Computed values

| Formula | Space group | System | Functional | Calculated bandgap energy [eV] | experiment |
|---|---|---|---|---|---|
| Cd8Cu3Pt | Pm-3m, no. 221 | - | HISS | 0.00 | - |
| CuPd3W2 | Pmm2, no. 25 | in the unit cell of W2PtPd3 | HISS | 0.00 | - |
| InPt2Zn | Pmm2, no. 25 | ε_biax = +1% in the (010) plane, all other strains zero | HSE06 | 0.00 | - |
| ordered Si0.5Ge0.5 | Iba2, no. 45 | - | HISS | 0.00 | Si0.5Ge0.5 (alloy, amorphous): optical gap = 1.45 eV (film, hydrogenated a-Si,Ge:H, about 50 at.% Ge, glow discharge, Tauc plot) |
| w-AlN | - | [1-100], [11-20] shear strain component = +4.5% | HSE06 | 5.60 | unstrained AlN (adamantine, P63mc): band gap = 6.2 eV (300 K) |
| WMoPt2 | Pmm2 | - | HSE06 | 0.00 | - |
| BaCdPt2Al | I-4m2 | - | AM05 | 0.00 | - |
| ordered Sc0.25Ga0.5Al0.25N | P-42m, no. 111 | biaxially strained by -2.4% in the (100) plane | WC | 2.53 | - |
| AlO3Y perovskite | - | biaxially strained by -2.4% in the (001) plane | mBEEF | 6.17 | - |
| ordered HgS0.25Se0.25Te0.5 | I-42m, no. 121 | - | PBEsol0+SOC | 0.59 | - |
| CMgO3 | P321, no. 150 | - | evGW0@r2SCAN | 8.93 | - |
| ZrAu2Al | Immm | - | HSE06 | 0.00 | - |
| Hf2SiN | P63/mmc | - | HSE12s+SOC | 0.00 | - |
| Au2PbSb2 | C2/m, no. 12 | - | HSE06 | 0.00 | - |
| As7Ga5In2 | R3m, no. 160 | in the unit cell of In2Ga5P7 | HSE06 | 1.36 | - |
| C3Ca2 | C2/m, no. 12 | - | HISS | 2.09 | - |